Calculations on a surface Ga atom (bonded to 3 O, and to O of the adsorbate; level with the adsorbate-free surface's top heavy atom) beside reacted AlMe2(OiPr) (split into C4H10AlO (on Ga and O) and CH3 (on Ga)) on clean β-Ga<sub>2</sub>O<sub>3</sub>(010) surface (coverage 0.73 per nm²) with r2SCAN ΔSCF on r2SCAN+rVV10 geometries (remark: its lab check passed, but had no case like this; the surface is metastable, as it has a lower form; other products may be lower) yield a core-level Ga 2p3/2 binding-energy shift (relative to the substrate's own line) of 0.39 eV, an initial-state part of the Ga 2p3/2 shift (relative to the substrate's own line) of 0.38 eV and a final-state (screening) part of the Ga 2p3/2 shift (relative to the substrate's own line) of 0.01 eV.